Within PBE0-D3(BJ)/SMD//B3LYP-D4, the aqueous cleavage of the Si-N bond of Si(NH2)2(OH)-NHSiH3 (a cluster model of silicon nitride) by HF2⁻ (no further explicit waters, etchant at 1 mol/L, associative path) (remark: this method missed its lab check; probably overstates the barrier, as another protonated group would leave first; with so few waters the barrier may be far off; ωB97M-V's Si-N barriers are far below those from measured etch rates) is found to have a ΔG‡(25 °C, largest rise from reactants or any earlier minimum) of 74.8 kJ mol⁻¹ and a lg(k/s⁻¹) per bond from Eyring theory at 25 °C and c(etchant) = 1 mol/L of -0.3.

H$_{3}$PO$_{4}$ attack on a Si(OH)$_{2}$F-OSi(OH)$_{3}$ cluster representing SiO$_{2}$ with Si–O bond rupture in aqueous medium (microsolvated by 4 extra waters, 1 mol/L etchant, associative route) was studied in ωB97M-V/C-PCM//B3LYP-D4 (remark: this method missed its lab check), where its ΔG‡(25 °C, largest rise from reactants or any earlier minimum) equals 67.4 kJ mol⁻¹ and its lg(k/s⁻¹) per bond from Eyring theory at 25 °C and c(etchant) = 1 mol/L equals 1.0.

Within r2SCAN-D4/SMD//B3LYP-D4, aqueous-phase Si–O bond scission in the SiO$_{2}$ cluster model SiF$_{3}$-OSiH$_{3}$ by CH3COOH (microsolvated by 3 extra waters, 1 mol/L etchant, associative route, not the most favorable path found) (remark: this method missed its lab check; a structure keeps a stray imaginary mode) is found to have a ΔG‡(25 °C, largest rise from reactants or any earlier minimum) of 49.7 kJ mol⁻¹.

Within DLPNO-CCSD(T)/CBS//B3LYP-D4 plus ωB97M-V/SMD solvation, H$_{3}$O⁺-assisted hydrolysis of the Hf–N bond of HfF$_{3}$-NH$_{2}$ (a model cluster for the oxidized hafnium nitride surface) in water (explicit solvation by 3 extra waters, 1 molar etchant, hydrolytic mechanism) (remark: this method missed its lab check; the metal has fewer neighbors than in many solids, so may react far more easily than its film; the metal may hold too few waters; ωB97M-V's barriers on metals are below measured ones) is found to have a ΔG‡(25 °C, largest rise from reactants or any earlier minimum) of 47.9 kJ mol⁻¹ and a lg(k/s⁻¹) per bond from Eyring theory at 25 °C and c(etchant) = 1 mol/L of 4.4.

Within ωB97M-V/SMD//B3LYP-D4, HF attack on a Si(OH)$_{2}$F-OSi(OH)$_{3}$ cluster representing SiO$_{2}$ with Si–O bond rupture in aqueous medium (microsolvated by 6 extra waters, 1 mol/L etchant, associative route) (remark: this method missed its lab check) is found to have a ΔG‡(25 °C, largest rise from reactants or any earlier minimum) of 30.9 kJ mol⁻¹, a lg(k/s⁻¹) per bond from Eyring theory at 25 °C and c(etchant) = 1 mol/L of 7.4 and a base-10 logarithm of the second-order rate constant per bond in L/(mol·s) from the Eyring equation at 25 °C and infinite dilution of 7.4.

Within r2SCAN-D4/SMD//B3LYP-D4, the aqueous cleavage of the Si-O bond of Si-OH at a corner of the cage Si4O6, whose other corners bear H (a cluster model of SiO2) by OH⁻ (associative pathway, second alternative to the lowest one located, 3 additional explicit waters, etchant concentration 1 mol/L) (remark: this method missed its lab check) is found to have a ΔG‡(25 °C, largest rise from reactants or any earlier minimum) of 58.5 kJ mol⁻¹.

the aqueous cleavage of the Si-O bond of Si(CH$_{3}$)$_{2}$-O in the ring Si(CH$_{3}$)$_{2}$O(SiH$_{2}$O)$_{2}$ (a cluster model of a low-k organosilicate) by HF$_{2}$⁻ (microsolvated by 3 extra waters, 1 mol/L etchant, associative route) was studied in ωB97M-V/C-PCM//B3LYP-D4 (remark: this method missed its lab check), where its ΔG‡(25 °C, largest rise from reactants or any earlier minimum) equals 94.0 kJ mol⁻¹ and its lg(k/s⁻¹) per bond from Eyring theory at 25 °C and c(etchant) = 1 mol/L equals -3.7.

Within r2SCAN-D4/SMD//B3LYP-D4, the attack of HF$_{2}$⁻ in water that breaks the Si-Si bond (SiH$_{2}$-SiH$_{2}$) of cyclic SiH$_{2}$(SiH$_{2}$)$_{5}$ (an a-Si cluster model) (microsolvated by 3 extra waters, 1 mol/L etchant, associative route, not the most favorable path found) (remark: this method missed its lab check) is found to have a ΔG‡(25 °C, largest rise from reactants or any earlier minimum) of 103.0 kJ mol⁻¹.

Within LC-ωPBE-D3(BJ)/SMD//B3LYP-D4, the wet-etch step in which aqueous H$_{3}$O⁺ breaks the Si-Cl bond of Si(SiH$_{3}$)$_{3}$-Cl (a model cluster for silicon previously etched with a halogen) by acid hydrolysis (microsolvated by 4 extra waters, 1 mol/L etchant, associative route) (remark: this method missed its lab check; probably too high, as the hydronium must stay beside the bond) is found to have a ΔG‡(25 °C, largest rise from reactants or any earlier minimum) of 50.9 kJ mol⁻¹ and a lg(k/s⁻¹) per bond from Eyring theory at 25 °C and c(etchant) = 1 mol/L of 3.9.

Within ωB97M-V/SMD//B3LYP-D4, the aqueous oxidation of the Ge-Si bond of Ge(OH)2-Si on an edge of a ten-atom cage cut from silicon and capped with H, as on a (100) face, with Si elsewhere (a cluster model of SiGe) by H2O2 (multistep oxidation in 1 M etchant with 3 extra explicit solvent waters) (remark: this method missed its lab check; ωB97M-V's barriers for Ge and SiGe are far above those from measured etch rates) is found to have a ΔG‡(25 °C, largest rise from reactants or any earlier minimum) of 84.6 kJ mol⁻¹, a lg(k/s⁻¹) per bond from Eyring theory at 25 °C and c(etchant) = 1 mol/L of -2.0 and a base-10 logarithm of the second-order rate constant per bond in L/(mol·s) from the Eyring equation at 25 °C and infinite dilution of -2.0.

the aqueous oxidation of the Si-B bond of SiH2(OH)-BH3⁻ (a cluster model of boron-doped silicon) by peracetic acid with HF (3 further explicit waters, etchant at 1 mol/L, its parts already together, one-step oxidation) was studied in ωB97M-V/C-PCM//B3LYP-D4 (remark: this method missed its lab check; another of the molecules may react from a side branch more easily), where its ΔG‡(25 °C, largest rise from reactants or any earlier minimum) equals 94.1 kJ mol⁻¹ and its log10 of the per-bond transition state theory rate in s⁻¹ at 25 °C with 1 M preformed etchant complex equals -3.7.

Within r2SCAN-D4/SMD//B3LYP-D4, HF/H$_{3}$O⁺-mediated aqueous Si-O bond scission in Si(OH)$_{3}$-OSi(CH$_{3}$)$_{3}$, modelling a silylated oxide or a low-k film (3 more waters included explicitly, 1 mol dm⁻³ etchant with its components already associated, proceeds associatively, not by the lowest path found) (remark: this method missed its lab check) is found to have a ΔG‡(25 °C, largest rise from reactants or any earlier minimum) of 71.4 kJ mol⁻¹.

Within LC-ωPBE-D3(BJ)/SMD//B3LYP-D4, the aqueous cleavage of the Si-N bond of Si(NH2)3-NHSi(OH)3 (a cluster model of silicon nitride) by water (helped by H3PO4) (3 further explicit waters, etchant at 1 mol/L, an alternative to the lowest path found, associative path) (remark: this method missed its lab check; ωB97M-V's Si-N barriers are far below those from measured etch rates) is found to have a ΔG‡(25 °C, largest rise from reactants or any earlier minimum) of 99.3 kJ mol⁻¹.

the cleavage of the Si–N bond of the silicon nitride cluster model Si(NH$_{2}$)$_{3}$-NH$_{2}$ by HF in aqueous solution (microsolvated by 4 extra waters, 1 mol/L etchant, associative route, not the most favorable path found) was studied in DLPNO-CCSD(T)/CBS//B3LYP-D4 plus ωB97M-V/SMD solvation (remark: this method missed its lab check; ωB97M-V's Si-N barriers are far below those from measured etch rates), where its ΔG‡(25 °C, largest rise from reactants or any earlier minimum) equals 27.3 kJ mol⁻¹.

breaking of the silicon-oxygen (Si-O) bond of Si(CH$_{2}$CH$_{2}$CF$_{3}$)(OH)$_{2}$-OSiH$_{3}$, a cluster model of a low-k film or a silane monolayer, by HF in water (microsolvated by 3 extra waters, 1 mol/L etchant, associative route, not the most favorable path found) was studied in r2SCAN-D4/SMD//B3LYP-D4 (remark: this method missed its lab check), where its ΔG‡(25 °C, largest rise from reactants or any earlier minimum) equals 59.0 kJ mol⁻¹.

Within PBE0-D3(BJ)/SMD//B3LYP-D4, the aqueous oxidation of the Si-P bond of SiH2(OH)-PH2 (a cluster model of phosphorus-doped silicon) by H2SO5 (3 extra explicit water molecules, etchant 1 M with components pre-complexed, non-lowest alternative, multi-step oxidation) (remark: this method missed its lab check) is found to have a ΔG‡(25 °C, largest rise from reactants or any earlier minimum) of 67.8 kJ mol⁻¹.